Calculated properties

[PBE+U] orthorhombic CrCd2O4 (Pbam, orthorhombic): magnetic moment = 0.00 Bohr magnetons per atom
[PBEsol+U] Ni2SiO4 (Fd-3m), spins alternating (001) planes: magnetic moment = 0.00 Bohr magnetons per atom
[optB88-vdW] rhombohedral HgNi4Mn2Si (R-3m, rhombohedral): magnetic moment = 0.95 Bohr magnetons per atom
[LDA+U] tetragonal InCr2LiF8 (I422, tetragonal), biaxially strained by +2.4% in the (001) plane: magnetic moment = 0.67 Bohr magnetons per atom